First-principles data

Within transition-state theory on optB88-vdW//r²SCAN+rVV10 (no better than guessing on published processes), the initial uptake of WF6 after the inhibitor acetylacetone (enol) (100 Pa; a full layer wherever it stays) on bare (100) face of TiN vs. amorphous SiO$_2$ with 4.1 OH per nm² (precursor at 10 Pa) (remark: r2SCAN+rVV10 missed its lab check on sticking probabilities; first steps on ideal surfaces, not a film's selectivity; one patch of a glass that a learned potential made; the limits are for a further step that takes 1 s or no time; the slab has a lower form; this approach missed its lab check on selectivity; uptake on TiN(100) may be too high) is found to have a lower-bound log₁₀ uptake-rate ratio, TiN(100)/SiO$_2$, at 550 °C of -7.8 and an upper-bound log10 uptake-rate ratio TiN(100)/SiO$_2$ at 550 °C of -6.2.